formula, system, functional, remark, result
Si–O bond cleavage in Si(OH)₃-OSiH₃ (a cluster model of SiO₂) by H₃PO₄ in aqueous solution, "6 further explicit waters, etchant at 1 mol/L, associative path", ωB97M-V/C-PCM//B3LYP-D4, this method missed its lab check; a structure keeps a stray imaginary mode, "Gibbs energy of the second intermediate relative to the separated reactants (adduct, 25 °C) 67.0 kJ/mol"
Si–N scission of a water-solvated silicon nitride cluster (Si(NHSiH₃)(OH)₂-NHSiH₃) by HF in combination with the H₃O⁺ cation, "3 further explicit waters, etchant at 1 mol/L, its parts already together, associative path", PBE0-D3(BJ)/SMD//B3LYP-D4, this method missed its lab check, "Gibbs energy of the second intermediate relative to the separated reactants (adduct, 25 °C) -15.5 kJ/mol; Gibbs energy of the second transition state relative to the separated reactants (H transfer, 25 °C) -12.0 kJ/mol; Gibbs energy of the third intermediate relative to the separated reactants (adduct, 25 °C) -37.2 kJ/mol"
"cleavage of the Si–O bond in Si(OH)₃-OH by HF in combination with H₃PO₄, in aqueous solution", "3 further explicit waters, etchant at 1 mol/L, its parts already together, associative path", ωB97M-V/SMD//B3LYP-D4, this method missed its lab check, "Gibbs energy of the second intermediate relative to the separated reactants (adduct, 25 °C) 15.5 kJ/mol; Gibbs energy of the third intermediate relative to the separated reactants (adduct, 25 °C) 20.3 kJ/mol"